Compound; Space group; System; Theory; Result
NbW; I4₁/amd, No. 141; -3% (110) biaxial strain; DFT-PBE; average volume per atom 16.5 Å^3/atom
Cu2CdSnO4; P-3m1; at 16 GPa; DFT-PBEsol; dilatation ΔV/V -12.03 %
BaSrHf₂O₆; P4/mmm, No. 123; -2% (001) biaxial strain; DFT-PBE; electron effective mass 0.47 m_e
Ge₅Si₃; P3m1, No. 156; +0.5% (0001) biaxial strain; DFT (LDA); theoretical Eg 0.33 eV
BaTaO3; Pm-3m; -; PET-OMAD-S (machine-learned potential); lowest zone-center optical phonon frequency (negative if imaginary) 114.3 cm-1
CdPbSeTe; P3m1, No. 156; at the lattice parameters of CdHgSeTe; DFT-PBEsol; "avg. NN distance rNN 2.633 angstrom; Pb-site bond length averaged over the 4 nearest neighbours 2.818 angstrom"
BiSbAs2O10; P-1; -; DFT-PBE; theoretical Eg 1.09 eV
Hf₂Ti₂CN₃; Cm, No. 8; +1.6% biaxial strain parallel to (001), zero out-of-plane strain; DFT-PBE; "density of states within about 0.2 eV of the Fermi energy 0.380 states/eV per atom; strain energy 10.21 meV per atom; average of the two in-plane principal stresses (tension taken as positive) 9.155 GPa"
MoWS₄; C2/m, No. 12; +0.5% (100) biaxial strain; MACE-MPA-0+D3(BJ) (machine-learned potential); "strain energy 0.941 meV per atom; average of the two in-plane principal stresses (tension taken as positive) 1.662 GPa"
Sn3CuO4; P4mm; -0.8% biaxial strain in the (100) plane; PBE+D3(BJ); magnetic moment per atom 0.10 μB per atom
TaW₃; Ama2, No. 40; uniaxial strain ε = +0.75% along [001]; EAM (force field); average volume per atom 17.1 Å^3/atom
Al₃Ti₂; R-3m, No. 166; -; DFT-PBE; "G_VRH 53.72 GPa; aggregate Young's modulus Y (VRH) 135.5 GPa; C11 154.8 GPa; C12 59.18 GPa; C13 52.85 GPa; C33 219.8 GPa"